Task: estimate the PBEsol + transition-state theory with r2SCAN vibrations result for interstitial Mo in MoSi2 (No. 139) (remark: the same calculation in r2SCAN missed its lab check on diffusion in compounds; its lowest form is Mo on Si's site plus Si interstitial; a lower path may exist).
Answer: log₁₀ of the defect's own diffusivity parallel to c (cm²/s, not multiplied by defect concentration) at 300 °C -21.4